Simulation summary

LiAgC2 (space group P-6m2) was studied in DFT (r2SCAN), where its net moment equals 0.00 μB/atom.

GdPt6Pb (space group Fm-3m) was studied in DFT (r2SCAN), where its energy of formation equals -0.53 eV/atom.

MgMn2Cl6 (space group P42/mnm) was studied in r2SCAN+U, where its energy of formation equals -1.79 eV/atom.

Within DFT (r2SCAN), rock-salt scandium arsenide is found to have a bulk modulus of 92 GPa.

Within DFT (r2SCAN), Yb3Mg3GaAl2 (space group P-62m) is found to have an energy of formation of -0.31 eV/atom.

CaGaSn (space group P3m1, no. 156) was studied in r2SCAN+rVV10, where its density equals 4.93 g/cm³, its cohesive energy equals 3.45 eV/atom and its states at Fermi level equals 0.329 per eV per atom.

Within r2SCAN+rVV10, LiCuO2 (space group R-3m, no. 166) is found to have a volume of 8.5 Å³/atom.

MgClF (space group Pmmn) was studied in DFT (r2SCAN), where its net moment equals 0.00 μB/atom.